Calculated properties

rhombohedral elemental bismuth, (11-20) surface plane, 11.5 Å film
functional: LDA
remark: doubtful
electron work function: 4.52 eV
observed: Bi (R-3m): work function = 4.22 eV (relatively uncertain value, photoemission)

ZrNiAl-type YPdAl, (10-10) surface plane, 6.2 Å film
functional: PBE
electron work function: 2.94 eV

vanadium(IV) oxide(R), (100) surface plane, 11.3 Å film
functional: PBE
electron work function: 5.59 eV
observed: VO2 (P21/c): work function = 4.81 eV

rock-salt columbium carbide [Fm-3m, No. 225], (001) surface plane, 13.4 Å film
functional: PBE
electron work function: 3.71 eV
observed: NbC (Fm-3m): work function = 3.8 eV

Li2F [P-3m1, No. 164], (11-20) surface plane, 7.2 Å film
functional: RPBE
electron work function: 2.66 eV

NbCoPb [F-43m, No. 216], (110) surface plane, 10.6 Å film
functional: PBE
electron work function: 3.96 eV

Co2ZrSi2 [I4/mmm], (100) surface, 5.6 Å film
functional: PBE
electron work function: 4.46 eV

YCuCoP2 [I-4m2], (100) surface, 5.8 Å film
functional: PBEsol
electron work function: 4.29 eV

B1 zirconium(III) nitride, (001) surface plane, 6.8 Å film
functional: PBE
electron work function: 2.28 eV
observed: ZrN (Fm-3m): work function = 3.9 eV

rutile iridium(IV) oxide, (110) surface plane, 9.6 Å film
functional: RPBE
electron work function: 5.96 eV

CoNiAs2 [P-3m1, No. 164], (11-20) surface plane, 7.2 Å film
functional: vdW-DF-C09
electron work function: 4.92 eV

YCu, (110) film, about 7 Å thick
functional: PBE
electron work function: 3.19 eV